With r2SCAN+rVV10, we obtain for CsKAs [P63/mmc] a bulk modulus K of 19 GPa.

With r2SCAN, we obtain for Li2BeCl4 [Pnma] a bulk modulus K of 26 GPa.

With r2SCAN+U, we obtain for LuCu2O4 [C2/c] a bulk modulus K of 181 GPa.

With r2SCAN, we obtain for B6C [Cmcm] a bulk modulus K of 222 GPa.

Calculations on CaHf3B8 [P6/mmm] with LDA yield a bulk modulus K of 227 GPa.

Calculations on Pb3MgS4 [I-43m] with r2SCAN yield a bulk modulus K of 59 GPa.

Calculations on Mn4Al5Si3 [P4mm] with r2SCAN+rVV10 yield a bulk modulus K of 161 GPa.

With r2SCAN, we obtain for Y4Be4Al3Si [P-6m2] a bulk modulus K of 80 GPa.

With r2SCAN+rVV10, we obtain for AlZrTe [P4/nmm] a bulk modulus K of 90 GPa.

Calculations on AgWO3 [Pm-3m] with r2SCAN yield a bulk modulus K of 245 GPa.

With r2SCAN, we obtain for Pb8MnTi7O24 [P4mm] a bulk modulus K of 74 GPa.

Calculations on CaThV2O8 [I-4] with PBEsol yield a bulk modulus K of 126 GPa.

Calculations on LiSiBO4 [I-4] with r2SCAN yield a bulk modulus K of 102 GPa.

Calculations on V2O3 [Pbcn] with r2SCAN yield a bulk modulus K of 233 GPa. In experiments on V2O3 (karelianite, R-3c), the bulk modulus is 175 GPa (isothermal, high-pressure XRD).

Calculations on ScTi2N3 [P-3m1] with r2SCAN yield a bulk modulus K of 267 GPa.

Calculations on Y4Al4O11 [P1] with r2SCAN yield a bulk modulus K of 186 GPa.

Calculations on Fe2Co3NiGaSi [R3m] with r2SCAN yield a bulk modulus K of 193 GPa.

Calculations on Mg2GaSbN4 [Pmn21] with r2SCAN yield a bulk modulus K of 143 GPa.

With r2SCAN+U, we obtain for Ca2La2TaNbV2O12 [Pc] a bulk modulus K of 160 GPa.

With r2SCAN, we obtain for SrPbLa2Ni2Ru2O12 [P1] a bulk modulus K of 161 GPa.

With PBEsol, we obtain for Rh2Ir [P63/mmc] a bulk modulus K of 327 GPa.

With r2SCAN, we obtain for Ti3WIr4 [I4/mmm] a bulk modulus K of 272 GPa.

Calculations on NiPd3O6 [Pmc21] with r2SCAN+U yield a bulk modulus K of 167 GPa.

Calculations on Mn4FeGe3N8 [P-4] with r2SCAN yield a bulk modulus K of 167 GPa.

Calculations on Ga3OCl5 [P21/c] with r2SCAN+rVV10 yield a bulk modulus K of 11 GPa.

Calculations on Tb3PS2 [Immm] with PBEsol yield a bulk modulus K of 101 GPa.

With r2SCAN, we obtain for HfCu3 [Pmmn] a bulk modulus K of 155 GPa.

With r2SCAN+rVV10, we obtain for Ag3Ge2Si3P6 [I-43m] a bulk modulus K of 84 GPa.

Calculations on Ra2Pt2Cu [Immm] with PBEsol yield a bulk modulus K of 63 GPa.

With r2SCAN, we obtain for CaNd3Te4 [Pm-3m] a bulk modulus K of 57 GPa.

Calculations on SrPb3Cu8O8 [P-1] with r2SCAN+U yield a bulk modulus K of 57 GPa.

Calculations on TaGaAl2 [I4/mmm] with PBEsol yield a bulk modulus K of 143 GPa.